Computed values

A (111)-oriented surface of nickel copper zinc nitride (Ni₆CuZnN₂) (Pm3̄m) (spin-unpolarized) was studied in GGA-PBEsol, where its surface energy equals 1.94 J/m². Within r²SCAN, the (20-21) surface of Ti3TaO2 (P-6m2) is found to have a surface energy of 2.19 J/m². Within r²SCAN+rVV10, a (111)-oriented surface of vacancy-ordered double perovskite cesium hafnium iodide is found to have a semilocal ionisation energy of 5.70 eV and a semilocal electron affinity of 3.34 eV. A (112)-oriented surface of MoSi2-type Au₂Al was studied in GGA-PBEsol, where its surface energy equals 1.14 J/m². A (100)-oriented surface of cesium tin telluride (Cs₂SnTe₃) (P1̄) was studied in r²SCAN, where its surface energy equals 0.11 J/m². Cs₂Hf₂CP₂ (I4/mmm) was studied in HSE, where its computed band gap equals 0.00 eV. Cl(O) in CaHf₂GeO₇ (Cmcm) was studied in the study of a defect (r²SCAN, against HSE06's band edges), where its defect's formation energy in mid-gap, under the growth that favours it equals 2.93 eV. Within r²SCANh, lutetium silver bismuth oxide (Lu₁₅AgBi₁₆O₄₈) (P1) is found to have an energy of formation of -2.40 eV per atom.